DFT results

Ag2SiSeTe2 [Cmc2_1]; PBEsol; volume 27.4 Å³ per atom
AuIn [P63/mmc], (10-10) surface, 11.2 Å film; HSE06; work function 3.99 eV